Calculated properties

With r2SCAN ΔSCF on r2SCAN+rVV10 geometries, we obtain for a surface Hf atom (bonded to 5 O, and to O of the adsorbate; 1.4 Å below the adsorbate-free surface's top heavy atom) beside reacted CoCp(CO)2 (turned into C7H7CoNO2 (with NH2 from the slab, on Hf)) on aminated monoclinic HfO2(001), with 3.8 bridging NH2 and 3.8 bridging OH per nm² (coverage 0.95 per nm²) (remark: its lab check passed, but had no case like this; the surface is metastable, as it has a lower form; other products may be lower; less sure, as electrons probably drifted into a level that the hole pulls down; less sure for a transition metal in a compound) a XPS chemical shift of Hf 4f7/2 from the substrate component of -0.05 eV and a final-state contribution to the Hf 4f7/2 core-level shift relative to the substrate peak of 0.10 eV.